Simulation summary

Formula & Space group & Theory & Remark & Result \\
\hline
PSTe & C2/m, #12 & DFT-PBEsol & doubtful: the cell is unstable against strain in DFT & shear modulus (Hill average) 13.47 GPa; Young's modulus (Hill average) 34.93 GPa; Poisson's ratio (Hill average) 0.296; longitudinal speed of sound in a polycrystal 3.262 km/s; transverse speed of sound in a polycrystal 1.754 km/s; elastic Debye temperature 201.8 K \\
MoRhTaW & P4mm, #99 & PET-OMat-S (machine-learned potential) & - & shear modulus (Hill average) 67.19 GPa; Young's modulus (Hill average) 184.4 GPa; elastic constant C11 313.5 GPa; elastic constant C12 221.3 GPa; elastic constant C13 204.0 GPa; elastic constant C33 283.8 GPa \\